We ran hybrid DFT (HSE06) on the barium zinc aluminum silicide BaZnAlSi2 (I-4m2) (remark: doubtful: it includes the strain energy of another functional's geometry) and found that its formation energy is -0.27 eV/atom. When the vanadium nickel germanide VNi14Ge (P4/mmm) is calculated with OFR2, the density of states within about 0.4 eV of the Fermi level is 1.272 states/eV per atom, the spin polarisation near the Fermi level is -41.07 % and the largest spin moment on one atom is 0.642 μB.